Calculated properties

r2SCAN+rVV10 gives K3SbSe4 in I-43m a ρ_calc of 3.70 g/cc, a decomposition energy ΔE_d (compound minus competing phases) of -29 meV/atom and an atomization energy per atom of 3.07 eV per atom.
r2SCAN+rVV10 gives cubic EuCl2 a ρ_calc of 4.52 g/cc, a decomposition energy ΔE_d (compound minus competing phases) of 24 meV/atom and an atomization energy per atom of 4.49 eV per atom. As measured, EuCl2 (PbCl2 type, Pnma) has a density of 4.856 g/cm³ (298 K, X-ray diffraction).